Calculated properties

Crystal & Space group & Method & Electron effective mass m* [mₑ] & experimental value \\
\hline
SiO$_{2}$ & C222$_{1}$ & r2SCAN & 0.56 & SiO2 (amorphous): electron mass = 0.5 m_e (film, tunnelling effective mass, thermally grown thin oxide, Fowler-Nordheim tunnelling) \\